First-principles data

Crystal	Case	Method	Remark	ε_vert(+1→0) − E_VBM(a-La2O3) [eV]	Ionic relaxation energy in charge state 0 after a vertical transition from charge state +1 [eV]	ε_vert(0→+1) − E_VBM(a-La2O3) [eV]	Ionic relaxation energy in charge state +1 after a vertical transition from charge state 0 [eV]	Mass-weighted displacement ΔQ between charge states +1 and 0 [amu^½ Å]
an O vacancy near the interface of amorphous La2O3 on amorphous SiO2	1.5 Å into the amorphous SiO2 from interface 2, at a site bonded to 1 La + 2 Si	hybrid DFT (HSE06)	one site in one model; includes a wider rearrangement of the stack; not converged with the cell's size; this method missed its lab check	4.22	1.60	1.05	1.57	4.5